DFT results

ordered WNbSe3.5Te0.5 (space group Pm), biaxial ε∥ = +1.5%, (001) plane by PBE+D3(BJ) -> calculated band gap 0.00 eV
ordered Al0.2Sc0.8N (space group R-3m), biaxial ε∥ = -1%, (0001) plane by PBE -> atomic volume 10.7 Å³/atom